First-principles data

[r²SCAN] L21 Co₂TiSi, Ti 2p photoelectron line, reference: titanium, in space group 194: core-electron binding energy shift (ΔCEBE) = 0.48 eV, final-state contribution to the core-level shift = 0.46 eV